Relaxed structures from a DFT study of a Si vacancy near the interface of pseudomorphic Si on Si0.75Ge0.25(001)

They can include metastable forms and reference structures, such as a clean host or a free molecule. Learned potentials proposed many of the starting structures, and made any amorphous part.

A periodic cell (Ge30Si209, charge -2), relaxed in r2SCAN:
239
Lattice="12.287 0 0 0 12.287 0 0 0 32.6992" pbc="T T T"
Si 8.014 0.615 0.716
Si 11.71 1.877 0.736
Si 3.091 3.071 0.74
Si 6.771 4.333 0.719
Si 5.539 8.012 0.726
Ge 9.233 9.234 0.731
Ge 0.667 10.426 0.731
Si 4.331 11.687 0.742
Ge 10.484 5.528 0.764
Si 1.871 6.777 0.754
Ge 0.068 0.043 2.14
Si 3.727 1.242 2.109
Ge 7.408 2.473 2.111
Si 2.453 4.911 2.079
Si 6.187 6.181 2.065
Si 9.872 7.399 2.135
Si 4.927 9.842 2.105
Si 8.584 11.089 2.105
Si 11.134 3.667 2.159
Si 1.291 8.602 2.162
Ge 4.308 5.569 3.433
Si 8.013 6.788 3.435
Si 1.942 0.638 3.531
Si 5.55 1.827 3.488
Si 9.29 3.062 3.494
Si 0.687 4.299 3.527
Si 11.718 7.992 3.489
Si 3.117 9.296 3.535
Si 6.759 10.457 3.46
Ge 10.437 11.686 3.508
Ge 8.629 4.936 4.839
Si 3.668 7.408 4.83
Si 7.388 8.605 4.784
Si 11.124 9.827 4.845
Si 6.18 12.283 4.841
Si 9.868 1.261 4.905
Ge 4.922 3.694 4.87
Si 0.025 6.146 4.851
Si 2.623 11.178 4.949
Ge 1.368 2.462 4.99
Si 7.989 0.674 6.19
Si 6.79 4.27 6.224
Si 10.489 5.514 6.227
Si 1.847 6.772 6.2
Ge 5.547 7.962 6.189
Ge 9.245 9.188 6.189
Ge 0.687 10.518 6.227
Si 11.706 1.847 6.275
Si 4.437 11.936 6.392
Si 3.259 3.028 6.467
Si 7.058 2.354 7.554
Si 10.979 3.655 7.605
Si 2.429 4.937 7.567
Si 6.112 6.082 7.575
Si 9.807 7.314 7.578
Si 1.239 8.602 7.553
Ge 4.973 9.906 7.552
Ge 8.641 11.102 7.587
Si 0.16 0.091 7.669
Si 4.496 1.603 8.163
Si 9.024 2.985 8.867
Si 0.575 4.285 8.935
Si 4.256 5.487 8.944
Si 7.954 6.687 8.908
Ge 11.661 7.992 8.943
Ge 3.055 9.271 8.948
Si 2.123 0.747 8.951
Si 6.783 10.468 8.989
Si 10.535 11.709 8.959
Ge 5.971 0.167 10.059
Si 4.743 3.472 10.074
Si 8.488 4.825 10.244
Si 9.739 1.211 10.266
Si 1.219 2.457 10.298
Si 12.275 6.114 10.304
Ge 3.669 7.349 10.327
Ge 7.366 8.56 10.298
Si 11.037 9.854 10.337
Si 2.389 11.125 10.315
Si 6.601 4.177 11.519
Si 7.872 0.603 11.578
Ge 11.623 1.804 11.632
Ge 10.353 5.525 11.616
Si 3.026 3.092 11.659
Si 1.795 6.727 11.698
Si 5.524 7.927 11.706
Si 9.195 9.229 11.685
Si 0.594 10.434 11.674
Ge 4.28 11.665 11.655
Si 3.608 1.234 13.015
Si 7.325 2.441 12.956
Si 6.093 6.035 12.98
Si 9.749 7.376 13.023
Si 1.218 8.594 13.02
Si 8.533 11.081 12.995
Si 12.248 12.243 13.046
Ge 11.011 3.679 13.066
Si 2.433 4.901 13.051
Ge 4.897 9.786 13.083
Si 1.81 0.57 14.385
Ge 5.485 1.831 14.39
Si 9.112 3.081 14.384
Si 0.609 4.288 14.403
Si 4.271 5.512 14.406
Si 7.92 6.716 14.368
Ge 11.623 7.997 14.387
Si 3.02 9.173 14.438
Si 6.763 10.435 14.431
Si 10.386 11.654 14.368
Ge 9.765 1.223 15.762
Ge 1.209 2.428 15.784
Si 4.888 3.697 15.789
Si 8.55 4.911 15.764
Ge 12.272 6.115 15.806
Si 3.665 7.346 15.782
Si 7.347 8.569 15.754
Si 11.001 9.853 15.775
Si 2.42 11.035 15.767
Si 6.11 12.254 15.787
Si 6.727 4.301 17.142
Si 5.508 7.979 17.129
Si 9.18 9.19 17.129
Si 0.574 10.442 17.127
Si 4.262 11.652 17.131
Si 7.921 0.589 17.163
Si 11.627 1.834 17.165
Si 3.074 3.069 17.161
Si 10.383 5.5 17.151
Si 1.853 6.747 17.173
Si 3.671 1.214 18.499
Si 7.342 2.453 18.501
Si 11.023 3.675 18.513
Si 2.445 4.901 18.521
Si 6.122 6.143 18.5
Si 9.805 7.36 18.498
Si 1.208 8.602 18.495
Si 4.89 9.819 18.494
Si 8.567 11.034 18.499
Si 12.257 12.276 18.502
Si 11.655 7.975 19.85
Si 1.822 0.608 19.852
Si 5.509 1.835 19.863
Si 9.185 3.059 19.865
Si 0.59 4.293 19.86
Si 4.288 5.525 19.868
Si 7.965 6.755 19.86
Si 3.051 9.213 19.855
Si 6.731 10.431 19.86
Si 10.416 11.655 19.854
Si 9.811 1.215 21.214
Si 1.213 2.45 21.213
Si 4.903 3.681 21.22
Si 8.584 4.91 21.215
Si 12.274 6.139 21.214
Si 3.671 7.372 21.216
Si 7.355 8.595 21.22
Si 11.043 9.819 21.212
Si 2.445 11.057 21.213
Si 6.132 12.28 21.216
Si 7.975 0.606 22.575
Si 11.659 1.835 22.568
Si 3.058 3.069 22.57
Si 6.748 4.296 22.576
Si 10.432 5.525 22.569
Si 1.831 6.756 22.571
Si 5.516 7.984 22.575
Si 9.204 9.21 22.573
Si 0.602 10.439 22.567
Si 4.289 11.671 22.571
Si 3.681 1.229 23.927
Si 7.369 2.454 23.929
Si 11.053 3.683 23.925
Si 2.452 4.914 23.927
Si 6.138 6.142 23.93
Si 9.825 7.369 23.928
Si 1.223 8.601 23.927
Si 4.91 9.831 23.929
Si 8.598 11.055 23.932
Si 12.281 12.284 23.926
Si 1.839 0.616 25.282
Si 5.527 1.842 25.283
Si 9.214 3.071 25.285
Si 0.611 4.302 25.282
Si 4.298 5.528 25.284
Si 7.986 6.756 25.285
Si 11.67 7.987 25.284
Si 3.069 9.217 25.283
Si 6.755 10.443 25.286
Si 10.443 11.674 25.288
Si 6.147 0.002 26.641
Si 9.837 1.234 26.646
Si 1.234 2.463 26.64
Si 4.92 3.687 26.64
Si 8.605 4.914 26.643
Si 0.003 6.146 26.642
Si 3.691 7.374 26.637
Si 7.379 8.602 26.641
Si 11.063 9.832 26.642
Si 2.462 11.063 26.638
Si 7.992 0.62 27.998
Si 11.683 1.854 28.001
Si 3.08 3.077 27.995
Si 6.764 4.3 28
Si 10.449 5.531 27.999
Si 1.852 6.763 27.994
Si 5.538 7.985 27.993
Si 9.223 9.222 27.999
Si 0.623 10.449 27.994
Si 4.305 11.677 27.996
Si 0.02 0.009 29.349
Si 1.246 8.61 29.35
Si 4.931 9.831 29.343
Si 3.701 1.238 29.355
Si 7.385 2.461 29.36
Si 11.076 3.698 29.366
Si 2.474 4.924 29.351
Si 6.153 6.145 29.355
Si 9.839 7.377 29.352
Si 8.617 11.07 29.356
Si 1.862 0.623 30.71
Si 5.542 1.851 30.719
Si 9.232 3.075 30.718
Si 0.641 4.318 30.717
Si 4.312 5.536 30.717
Si 7.997 6.762 30.708
Si 11.689 7.993 30.698
Si 3.097 9.218 30.705
Si 6.769 10.454 30.702
Si 10.468 11.691 30.706
Si 11.086 9.842 32.037
Si 6.165 0.006 32.071
Si 9.864 1.239 32.083
Si 1.257 2.47 32.069
Si 4.927 3.696 32.078
Si 8.609 4.919 32.065
Si 0.046 6.175 32.069
Si 3.702 7.381 32.078
Si 7.364 8.607 32.051
Si 2.519 11.072 32.052

A periodic cell (Ge30Si209, charge -1, net moment 1 μB), relaxed in r2SCAN:
239
Lattice="12.287 0 0 0 12.287 0 0 0 32.6992" pbc="T T T"
Si 7.988 0.597 0.704
Si 11.671 1.864 0.71
Si 3.067 3.054 0.726
Si 6.743 4.318 0.706
Ge 10.44 5.518 0.731
Si 1.85 6.737 0.724
Si 5.522 7.99 0.724
Ge 9.205 9.209 0.734
Ge 0.636 10.399 0.706
Si 4.31 11.666 0.73
Ge 0.015 0.019 2.097
Si 3.696 1.221 2.088
Ge 7.377 2.458 2.093
Si 11.068 3.659 2.116
Si 2.435 4.888 2.073
Si 6.162 6.155 2.067
Si 9.836 7.362 2.135
Si 1.244 8.551 2.113
Si 4.905 9.822 2.095
Si 8.552 11.072 2.097
Ge 4.295 5.532 3.449
Si 1.885 0.61 3.469
Si 5.521 1.805 3.466
Si 9.245 3.05 3.482
Si 0.611 4.306 3.458
Si 7.98 6.75 3.45
Si 11.689 7.96 3.473
Si 3.07 9.213 3.465
Si 6.733 10.442 3.465
Ge 10.403 11.671 3.498
Si 0.002 6.125 4.845
Si 3.65 7.379 4.832
Si 7.363 8.584 4.781
Si 11.077 9.793 4.815
Si 2.498 11.072 4.817
Si 6.151 12.284 4.838
Si 9.803 1.248 4.889
Ge 1.229 2.45 4.865
Ge 4.924 3.645 4.885
Ge 8.586 4.89 4.874
Si 7.955 0.656 6.226
Si 11.642 1.838 6.247
Si 10.472 5.502 6.229
Si 1.841 6.734 6.203
Ge 5.534 7.943 6.193
Ge 9.222 9.16 6.181
Ge 0.629 10.46 6.199
Si 4.307 11.727 6.196
Si 3.077 3.049 6.285
Si 6.765 4.202 6.316
Si 1.226 8.573 7.547
Si 0 0.025 7.607
Si 3.714 1.226 7.614
Si 11.05 3.675 7.608
Si 2.458 4.909 7.589
Si 6.141 6.081 7.591
Si 9.811 7.309 7.581
Ge 4.95 9.877 7.572
Ge 8.606 11.069 7.575
Si 7.278 2.355 7.71
Si 1.862 0.636 8.934
Si 9.181 3.043 8.934
Si 4.312 5.458 8.948
Si 7.969 6.728 8.928
Ge 3.042 9.235 8.946
Si 0.618 4.3 8.95
Ge 11.662 7.99 8.95
Si 6.747 10.562 8.983
Si 10.463 11.69 8.969
Ge 6.113 0.391 10.027
Si 9.817 1.232 10.311
Si 1.268 2.473 10.297
Si 4.909 3.646 10.326
Si 8.558 4.888 10.282
Si 0.025 6.131 10.319
Ge 3.699 7.328 10.336
Ge 7.369 8.633 10.294
Si 11.056 9.86 10.342
Si 2.419 11.1 10.315
Si 7.958 0.643 11.632
Ge 4.345 11.766 11.574
Ge 11.698 1.816 11.665
Si 3.077 3.086 11.682
Si 6.741 4.287 11.663
Ge 10.409 5.561 11.654
Si 1.829 6.737 11.712
Si 5.553 7.961 11.707
Si 9.215 9.258 11.695
Si 0.621 10.446 11.685
Si 3.651 1.243 13.037
Si 7.396 2.469 13.019
Si 9.784 7.414 13.044
Si 1.253 8.611 13.03
Ge 4.93 9.856 13.036
Si 8.586 11.106 13.025
Ge 11.056 3.695 13.085
Si 2.465 4.913 13.062
Si 6.152 6.125 13.056
Si 0.011 12.252 13.072
Si 1.852 0.582 14.408
Ge 5.527 1.855 14.409
Si 9.172 3.104 14.431
Si 0.647 4.305 14.424
Si 4.305 5.535 14.418
Si 7.977 6.772 14.423
Ge 11.66 8.027 14.403
Si 3.064 9.216 14.422
Si 6.79 10.466 14.428
Si 10.433 11.674 14.396
Ge 9.809 1.238 15.793
Ge 1.243 2.443 15.8
Si 4.919 3.719 15.803
Si 8.591 4.939 15.792
Ge 0.014 6.138 15.817
Si 3.696 7.381 15.777
Si 7.378 8.617 15.781
Si 11.04 9.874 15.8
Si 2.456 11.049 15.784
Si 6.141 12.274 15.8
Si 5.535 8 17.137
Si 0.609 10.459 17.146
Si 4.294 11.668 17.145
Si 7.952 0.606 17.177
Si 11.665 1.849 17.188
Si 3.105 3.087 17.174
Si 6.758 4.319 17.154
Si 10.418 5.524 17.173
Si 1.884 6.776 17.174
Si 9.211 9.223 17.151
Si 0 0.002 18.52
Si 3.696 1.229 18.51
Si 7.365 2.468 18.511
Si 11.05 3.692 18.527
Si 2.468 4.923 18.523
Si 6.143 6.16 18.507
Si 9.826 7.381 18.511
Si 1.232 8.617 18.508
Si 4.913 9.832 18.506
Si 8.593 11.056 18.519
Si 1.848 0.621 19.865
Si 5.53 1.847 19.871
Si 9.208 3.072 19.873
Si 0.616 4.31 19.867
Si 4.308 5.539 19.872
Si 7.984 6.768 19.867
Si 11.675 7.991 19.86
Si 3.072 9.225 19.866
Si 6.752 10.442 19.87
Si 10.441 11.671 19.868
Si 6.145 0.002 21.223
Si 9.827 1.228 21.223
Si 1.229 2.463 21.219
Si 4.916 3.691 21.224
Si 8.597 4.92 21.22
Si 0 6.151 21.221
Si 3.685 7.38 21.222
Si 7.368 8.604 21.227
Si 11.058 9.83 21.221
Si 2.461 11.066 21.222
Si 7.987 0.612 22.578
Si 11.673 1.845 22.572
Si 3.071 3.077 22.575
Si 6.759 4.302 22.578
Si 10.443 5.532 22.572
Si 1.843 6.763 22.576
Si 5.527 7.989 22.579
Si 9.215 9.216 22.577
Si 0.615 10.447 22.573
Si 4.302 11.677 22.577
Si -0.001 0.002 23.928
Si 3.685 1.233 23.929
Si 7.373 2.457 23.93
Si 11.058 3.688 23.927
Si 2.456 4.918 23.929
Si 6.142 6.144 23.931
Si 9.829 7.372 23.93
Si 1.228 8.605 23.929
Si 4.915 9.833 23.931
Si 8.602 11.058 23.933
Si 1.842 0.617 25.282
Si 5.529 1.842 25.282
Si 9.216 3.069 25.283
Si 0.613 4.302 25.283
Si 4.299 5.528 25.283
Si 7.987 6.755 25.284
Si 11.672 7.987 25.284
Si 3.071 9.218 25.282
Si 6.758 10.442 25.285
Si 10.445 11.673 25.286
Si 9.83 1.228 26.641
Si 1.228 2.459 26.638
Si 4.914 3.684 26.636
Si 8.599 4.91 26.638
Si 12.285 6.143 26.639
Si 3.685 7.373 26.634
Si 7.374 8.598 26.637
Si 11.059 9.829 26.639
Si 2.457 11.061 26.636
Si 6.141 12.286 26.637
Si 7.984 0.611 27.992
Si 11.675 1.843 27.995
Si 3.073 3.071 27.991
Si 6.755 4.294 27.992
Si 10.441 5.523 27.991
Si 1.844 6.758 27.989
Si 5.53 7.981 27.985
Si 9.216 9.214 27.993
Si 0.617 10.443 27.99
Si 4.299 11.671 27.993
Si 3.686 1.229 29.349
Si 7.367 2.451 29.348
Si 2.459 4.915 29.343
Si 6.136 6.137 29.342
Si 9.825 7.365 29.342
Si 1.233 8.6 29.345
Si 4.918 9.822 29.337
Si 8.6 11.057 29.348
Si 0.004 12.285 29.345
Si 11.058 3.684 29.353
Si 1.845 0.61 30.703
Si 5.525 1.839 30.71
Si 9.21 3.062 30.701
Si 0.622 4.299 30.7
Si 4.297 5.526 30.705
Si 7.976 6.753 30.692
Si 11.672 7.976 30.688
Si 3.083 9.205 30.697
Si 6.754 10.439 30.697
Si 10.448 11.674 30.696
Si 8.574 4.906 32.04
Si 0.02 6.147 32.049
Si 7.344 8.588 32.045
Si 11.055 9.819 32.026
Si 2.497 11.056 32.042
Si 9.833 1.223 32.062
Si 1.231 2.455 32.057
Si 4.903 3.682 32.065
Si 3.686 7.366 32.068
Si 6.143 12.278 32.06

A periodic cell (Ge30Si209, charge -1, net moment 1 μB), relaxed in r2SCAN:
239
Lattice="12.287 0 0 0 12.287 0 0 0 32.6992" pbc="T T T"
Si 7.992 0.619 0.715
Si 11.683 1.883 0.725
Si 3.076 3.079 0.739
Si 6.748 4.34 0.717
Ge 10.447 5.541 0.743
Si 5.524 8.019 0.74
Ge 9.2 9.237 0.746
Ge 0.646 10.424 0.719
Si 4.317 11.692 0.741
Si 1.864 6.78 0.755
Ge 0.034 0.04 2.117
Si 3.708 1.247 2.103
Ge 7.38 2.479 2.106
Si 11.078 3.68 2.128
Si 2.445 4.917 2.085
Si 6.168 6.181 2.075
Si 9.838 7.391 2.14
Si 4.913 9.857 2.116
Si 8.549 11.101 2.118
Si 1.27 8.606 2.155
Si 1.906 0.638 3.495
Si 5.526 1.835 3.489
Si 9.252 3.071 3.49
Si 0.621 4.332 3.47
Ge 4.301 5.567 3.463
Si 7.985 6.777 3.459
Si 11.693 7.994 3.473
Si 3.098 9.297 3.528
Si 6.729 10.481 3.497
Ge 10.414 11.693 3.504
Si 12.281 6.156 4.837
Si 3.656 7.423 4.842
Si 7.37 8.612 4.792
Si 11.095 9.821 4.824
Si 6.152 0.041 4.886
Si 9.82 1.267 4.893
Ge 1.239 2.475 4.876
Ge 4.92 3.678 4.902
Ge 8.586 4.912 4.877
Si 2.561 11.178 4.927
Si 7.985 0.668 6.235
Si 11.654 1.857 6.248
Si 10.474 5.517 6.227
Si 1.819 6.794 6.185
Ge 5.536 7.99 6.206
Ge 9.238 9.173 6.185
Ge 0.646 10.501 6.212
Si 3.062 3.112 6.308
Si 6.77 4.221 6.322
Si 4.366 11.914 6.38
Si 0.022 0.056 7.616
Si 11.054 3.686 7.601
Si 2.414 4.981 7.561
Si 6.124 6.101 7.589
Si 9.809 7.315 7.583
Si 1.221 8.607 7.552
Ge 4.964 9.931 7.604
Ge 8.629 11.073 7.587
Si 7.299 2.362 7.712
Si 3.807 1.534 7.894
Si 9.204 3.024 8.926
Si 0.609 4.308 8.947
Si 4.274 5.456 8.914
Si 7.97 6.697 8.921
Ge 11.661 7.991 8.95
Ge 3.047 9.24 8.948
Si 1.871 0.679 8.964
Si 6.796 10.509 9.014
Si 10.489 11.689 8.977
Si 4.756 3.405 10.003
Ge 6.191 0.312 10.052
Si 9.808 1.209 10.316
Si 1.202 2.473 10.322
Si 8.53 4.841 10.261
Si -0.001 6.124 10.316
Ge 3.685 7.316 10.331
Ge 7.387 8.579 10.303
Si 11.062 9.852 10.347
Si 2.428 11.11 10.316
Si 6.634 4.128 11.485
Si 3.058 3.053 11.63
Ge 10.38 5.53 11.644
Ge 4.368 11.738 11.567
Si 7.984 0.575 11.658
Ge 11.66 1.798 11.687
Si 1.812 6.721 11.703
Si 5.548 7.919 11.696
Si 9.226 9.225 11.699
Si 0.629 10.436 11.683
Si 3.646 1.222 13.01
Si 7.365 2.431 12.97
Si 2.466 4.885 13.027
Si 6.112 6.01 12.955
Si 9.777 7.377 13.04
Si 1.247 8.593 13.026
Ge 4.931 9.82 13.03
Si 8.604 11.056 13.046
Ge 11.031 3.68 13.089
Si 0.006 12.232 13.075
Si 1.855 0.56 14.395
Ge 5.516 1.826 14.391
Si 9.136 3.083 14.405
Si 0.647 4.274 14.4
Si 4.298 5.498 14.391
Si 7.939 6.701 14.36
Ge 11.654 7.997 14.398
Si 3.062 9.188 14.416
Si 6.786 10.43 14.424
Si 10.44 11.641 14.408
Si 7.36 8.558 15.745
Ge 9.791 1.219 15.774
Ge 1.24 2.42 15.788
Si 4.911 3.69 15.788
Si 8.572 4.912 15.775
Ge 0.019 6.108 15.802
Si 3.696 7.348 15.759
Si 11.04 9.841 15.803
Si 2.454 11.026 15.774
Si 6.133 12.246 15.787
Si 6.746 4.297 17.145
Si 10.412 5.498 17.15
Si 5.528 7.971 17.126
Si 9.196 9.182 17.126
Si 0.61 10.436 17.142
Si 4.289 11.647 17.137
Si 7.942 0.583 17.166
Si 11.654 1.831 17.17
Si 3.1 3.067 17.165
Si 1.884 6.75 17.163
Si 3.691 1.21 18.502
Si 7.358 2.447 18.503
Si 11.043 3.673 18.514
Si 2.466 4.903 18.517
Si 6.137 6.138 18.502
Si 9.824 7.355 18.497
Si 1.235 8.594 18.5
Si 4.91 9.81 18.495
Si 8.583 11.025 18.498
Si 12.279 12.272 18.506
Si 11.672 7.974 19.849
Si 1.84 0.607 19.856
Si 5.525 1.832 19.866
Si 9.202 3.056 19.864
Si 0.609 4.295 19.858
Si 4.304 5.523 19.87
Si 7.981 6.75 19.859
Si 3.072 9.208 19.861
Si 6.747 10.425 19.861
Si 10.432 11.65 19.852
Si 9.822 1.211 21.212
Si 1.225 2.451 21.213
Si 4.914 3.678 21.222
Si 8.595 4.906 21.216
Si 12.285 6.138 21.215
Si 3.684 7.367 21.221
Si 7.368 8.59 21.221
Si 11.056 9.816 21.211
Si 2.458 11.054 21.215
Si 6.143 12.275 21.217
Si 7.984 0.604 22.574
Si 11.668 1.835 22.566
Si 3.066 3.069 22.572
Si 6.756 4.294 22.576
Si 10.441 5.524 22.569
Si 1.84 6.755 22.573
Si 5.527 7.981 22.577
Si 9.214 9.208 22.572
Si 0.611 10.439 22.567
Si 4.298 11.67 22.573
Si 3.685 1.228 23.928
Si 7.374 2.451 23.929
Si 11.057 3.681 23.925
Si 2.455 4.913 23.929
Si 6.143 6.139 23.932
Si 9.83 7.367 23.928
Si 1.227 8.6 23.928
Si 4.915 9.828 23.929
Si 8.603 11.053 23.931
Si -0.001 12.284 23.926
Si 1.841 0.617 25.283
Si 5.529 1.843 25.283
Si 9.216 3.07 25.285
Si 0.612 4.302 25.283
Si 4.298 5.529 25.284
Si 7.988 6.756 25.285
Si 11.671 7.987 25.285
Si 3.071 9.218 25.282
Si 6.758 10.443 25.285
Si 10.445 11.675 25.287
Si 6.145 0.002 26.64
Si 9.834 1.233 26.646
Si 1.23 2.463 26.641
Si 4.917 3.688 26.639
Si 8.602 4.913 26.642
Si 0 6.146 26.642
Si 3.686 7.376 26.637
Si 7.377 8.601 26.64
Si 11.061 9.832 26.642
Si 2.459 11.064 26.638
Si 7.986 0.62 27.996
Si 11.678 1.855 28.003
Si 3.075 3.081 27.996
Si 6.757 4.303 27.997
Si 10.443 5.532 27.999
Si 1.845 6.767 27.995
Si 5.531 7.989 27.989
Si 9.218 9.222 27.998
Si 0.618 10.452 27.995
Si 4.3 11.68 27.995
Si 6.14 6.149 29.349
Si 4.921 9.833 29.341
Si 0.009 0.01 29.353
Si 3.691 1.24 29.353
Si 7.373 2.462 29.356
Si 11.065 3.699 29.366
Si 2.464 4.928 29.352
Si 9.829 7.377 29.352
Si 1.235 8.613 29.353
Si 8.605 11.068 29.355
Si 1.851 0.628 30.711
Si 5.53 1.855 30.716
Si 9.216 3.077 30.713
Si 0.629 4.323 30.717
Si 4.3 5.544 30.716
Si 7.979 6.769 30.703
Si 11.675 7.995 30.702
Si 3.087 9.223 30.705
Si 6.756 10.456 30.702
Si 10.452 11.69 30.706
Si 11.058 9.839 32.042
Si 6.149 0.009 32.067
Si 9.841 1.24 32.076
Si 1.24 2.475 32.069
Si 4.91 3.701 32.073
Si 8.581 4.923 32.051
Si 0.032 6.177 32.072
Si 3.692 7.389 32.08
Si 7.344 8.608 32.055
Si 2.505 11.077 32.051

A periodic cell (Ge30Si209), relaxed in r2SCAN:
239
Lattice="12.287 0 0 0 12.287 0 0 0 32.6992" pbc="T T T"
Si 7.99 0.598 0.69
Si 11.668 1.87 0.694
Si 3.061 3.065 0.713
Si 6.742 4.326 0.692
Ge 10.438 5.529 0.718
Si 1.837 6.751 0.708
Si 5.519 7.997 0.698
Ge 9.213 9.21 0.715
Ge 0.633 10.399 0.695
Si 4.306 11.669 0.716
Si 6.164 6.172 2.042
Ge 0.003 0.021 2.077
Si 3.688 1.227 2.067
Ge 7.379 2.462 2.07
Si 11.074 3.669 2.095
Si 2.421 4.905 2.051
Si 9.841 7.372 2.127
Si 1.234 8.556 2.112
Si 4.897 9.818 2.072
Si 8.557 11.067 2.076
Si 1.872 0.614 3.444
Si 5.518 1.813 3.434
Si 0.606 4.32 3.449
Ge 4.282 5.574 3.404
Si 7.979 6.768 3.431
Si 6.736 10.421 3.425
Si 9.251 3.055 3.455
Si 11.685 7.965 3.486
Si 3.067 9.217 3.453
Ge 10.4 11.667 3.488
Ge 1.216 2.45 4.839
Ge 4.901 3.685 4.807
Ge 8.607 4.906 4.829
Si 3.645 7.394 4.832
Si 7.359 8.586 4.782
Si 11.07 9.804 4.83
Si 2.483 11.08 4.789
Si 6.152 12.262 4.77
Si 9.813 1.258 4.866
Si 0.004 6.124 4.858
Si 4.315 11.729 6.136
Si 7.936 0.654 6.161
Si 11.641 1.839 6.246
Si 3.081 3.058 6.225
Si 6.742 4.267 6.215
Si 10.457 5.507 6.234
Si 1.853 6.723 6.216
Ge 5.529 7.955 6.204
Ge 9.203 9.18 6.196
Ge 0.642 10.464 6.202
Si 3.946 1.306 7.519
Si 7.102 2.367 7.537
Si 1.237 8.568 7.55
Si 0.087 0.056 7.609
Si 10.971 3.652 7.607
Si 2.454 4.867 7.59
Si 6.122 6.07 7.593
Si 9.796 7.32 7.588
Ge 4.946 9.914 7.564
Ge 8.616 11.127 7.58
Si 2.035 0.665 8.903
Si 9.023 3.025 8.914
Si 0.585 4.265 8.945
Si 7.937 6.768 8.931
Si 4.359 5.265 8.964
Ge 11.664 7.987 8.951
Ge 3.076 9.175 8.952
Si 6.708 10.707 8.979
Si 10.508 11.723 8.966
Ge 6.036 0.459 10.323
Si 9.787 1.25 10.299
Si 1.301 2.449 10.287
Si 8.522 4.905 10.285
Si 0.024 6.114 10.312
Ge 3.736 7.216 10.332
Ge 7.337 8.717 10.296
Si 11.058 9.87 10.336
Si 2.446 11.078 10.299
Si 5.028 3.36 10.384
Ge 11.699 1.815 11.645
Ge 10.405 5.548 11.643
Si 7.999 0.672 11.729
Si 3.092 3.048 11.711
Si 6.755 4.275 11.715
Si 1.837 6.712 11.706
Si 5.553 7.95 11.708
Si 9.213 9.271 11.691
Si 0.629 10.45 11.674
Ge 4.272 11.721 11.701
Si 9.78 7.41 13.03
Si 1.261 8.603 13.014
Si 3.615 1.235 13.116
Si 7.428 2.492 13.099
Ge 11.069 3.692 13.082
Si 2.486 4.903 13.069
Si 6.154 6.128 13.077
Ge 4.929 9.806 13.091
Si 8.59 11.085 13.064
Si 0.003 12.25 13.066
Ge 5.528 1.849 14.443
Si 0.66 4.296 14.424
Si 4.308 5.537 14.437
Si 7.987 6.766 14.431
Ge 11.662 8.022 14.387
Si 3.045 9.199 14.447
Si 10.441 11.669 14.414
Si 1.813 0.575 14.453
Si 9.213 3.111 14.477
Si 6.791 10.452 14.459
Ge 9.822 1.229 15.82
Ge 1.23 2.446 15.829
Si 4.921 3.72 15.823
Si 8.605 4.946 15.815
Ge 0.019 6.138 15.811
Si 3.692 7.373 15.8
Si 7.383 8.602 15.8
Si 11.046 9.86 15.804
Si 2.444 11.038 15.806
Si 6.14 12.265 15.824
Si 7.956 0.601 17.192
Si 11.665 1.847 17.22
Si 3.104 3.086 17.188
Si 6.765 4.319 17.167
Si 10.432 5.529 17.186
Si 1.878 6.77 17.187
Si 5.535 7.995 17.151
Si 9.219 9.216 17.161
Si 0.604 10.448 17.165
Si 4.288 11.662 17.159
Si 3.695 1.226 18.521
Si 7.367 2.466 18.522
Si 11.049 3.694 18.545
Si 2.465 4.92 18.536
Si 6.145 6.157 18.52
Si 9.834 7.381 18.526
Si 1.23 8.609 18.524
Si 4.913 9.828 18.517
Si 8.598 11.05 18.529
Si 0.002 12.282 18.538
Si 1.85 0.617 19.877
Si 5.531 1.845 19.878
Si 9.206 3.073 19.885
Si 0.615 4.308 19.881
Si 4.308 5.537 19.881
Si 7.987 6.766 19.875
Si 11.677 7.989 19.877
Si 3.073 9.221 19.876
Si 6.754 10.44 19.877
Si 10.441 11.668 19.881
Si 6.147 0 21.227
Si 9.827 1.227 21.23
Si 1.23 2.46 21.227
Si 4.916 3.689 21.229
Si 8.596 4.92 21.229
Si 0.001 6.148 21.233
Si 3.686 7.378 21.23
Si 7.37 8.602 21.233
Si 11.059 9.829 21.233
Si 2.463 11.063 21.231
Si 7.987 0.612 22.582
Si 11.673 1.845 22.578
Si 3.071 3.076 22.579
Si 6.757 4.302 22.583
Si 10.442 5.531 22.579
Si 1.844 6.763 22.583
Si 5.528 7.989 22.584
Si 9.215 9.216 22.583
Si 0.616 10.448 22.58
Si 4.304 11.676 22.581
Si 0 0.003 23.932
Si 3.686 1.232 23.931
Si 7.372 2.457 23.932
Si 11.057 3.687 23.931
Si 2.456 4.917 23.932
Si 6.141 6.144 23.934
Si 9.829 7.372 23.933
Si 1.229 8.605 23.933
Si 4.916 9.833 23.933
Si 8.602 11.059 23.936
Si 1.843 0.619 25.283
Si 5.529 1.844 25.283
Si 9.215 3.071 25.283
Si 0.613 4.303 25.283
Si 4.299 5.529 25.284
Si 7.986 6.756 25.284
Si 11.672 7.988 25.284
Si 3.072 9.219 25.283
Si 6.758 10.444 25.286
Si 10.445 11.675 25.286
Si 6.141 0.001 26.636
Si 9.829 1.231 26.639
Si 1.228 2.461 26.636
Si 4.913 3.685 26.634
Si 8.597 4.911 26.636
Si 12.285 6.145 26.636
Si 3.685 7.374 26.631
Si 7.373 8.6 26.635
Si 11.058 9.831 26.636
Si 2.458 11.063 26.634
Si 7.983 0.616 27.988
Si 11.674 1.847 27.99
Si 3.072 3.073 27.987
Si 6.753 4.297 27.988
Si 10.44 5.525 27.985
Si 1.844 6.76 27.984
Si 5.529 7.984 27.981
Si 9.214 9.218 27.986
Si 0.617 10.446 27.984
Si 4.299 11.675 27.989
Si 0.004 0.001 29.337
Si 3.685 1.232 29.344
Si 7.365 2.455 29.343
Si 11.056 3.687 29.346
Si 2.456 4.917 29.336
Si 6.133 6.14 29.336
Si 9.822 7.369 29.331
Si 1.232 8.604 29.334
Si 4.917 9.826 29.332
Si 8.601 11.062 29.34
Si 1.844 0.614 30.695
Si 5.524 1.843 30.704
Si 9.208 3.068 30.693
Si 0.618 4.304 30.691
Si 4.292 5.529 30.696
Si 7.975 6.758 30.681
Si 11.67 7.981 30.672
Si 3.08 9.21 30.687
Si 6.755 10.445 30.687
Si 10.448 11.678 30.686
Si 9.831 1.228 32.048
Si 1.229 2.46 32.045
Si 8.573 4.913 32.029
Si 0.014 6.156 32.033
Si 7.346 8.594 32.03
Si 11.057 9.821 32.01
Si 2.492 11.059 32.032
Si 4.9 3.689 32.056
Si 3.679 7.37 32.054
Si 6.142 12.281 32.05
